First-principles data

According to PBEsol, Ca$_3$MgCuSe$_5$ [Imm2] has a formation energy from the elements of -1.36 eV per atom.
According to PET-OMat-S (machine-learned potential), KNa$_2$P [Fm$\bar{3}$m] has a Hill shear modulus of 11.65 GPa, a Hill Young's modulus E$_H$ of 29.69 GPa, a C$_{11}$ of 36.15 GPa, a C$_{12}$ of 14.86 GPa, a C$_{44}$ of 12.37 GPa and a ν$_{VRH}$ of 0.275.